HSE06 ΔSCF on r²SCAN+rVV10 geometries predicts that a surface Hf atom (bonded to 4 F and 4 O; 2.2 Å below the adsorbate-free surface's top heavy atom) beside intact adsorbed ClF3 on monoclinic HfO2 (-111) surface after fluorination (18.3 × 10¹⁴ F atoms/cm²) (coverage = 0.76/nm2) (remark: its lab check passed, but had no case like this; the surface is metastable, as it has a lower form; partly dissociated, with a bond stretched by over 18%; a bond of the surface opens; less sure for a transition metal in a compound) has a XPS chemical shift of Hf 4f7/2 from the substrate component of 0.99 eV.